## Br6 In1 Na1 Pa1 (space group P-31c)
r2SCAN+rVV10 results
enthalpy of formation: -1.49 eV per atom

## Cu1 Mn2 O6 (space group P-31m)
r2SCAN+U results
enthalpy of formation: -1.30 eV per atom

## Mo4 Ta1 (space group I4/mmm)
DFT (r2SCAN) results
enthalpy of formation: -0.12 eV per atom

## Eu2Be2GeO7 (space group P-421m)
DFT (r2SCAN) results
enthalpy of formation: -2.82 eV per atom

## Ga2 S2 Se1 (space group Imm2)
DFT (r2SCAN) results
enthalpy of formation: -0.76 eV per atom

## Rb2NiIO6 (space group C2/m)
DFT (r2SCAN) results
enthalpy of formation: -1.05 eV per atom

## CrMn2 (space group P63/mmc)
DFT (r2SCAN) results
enthalpy of formation: 0.19 eV per atom

## H3 Pu2 Se1 (space group P63/mmc)
DFT (r2SCAN) results
enthalpy of formation: -1.05 eV per atom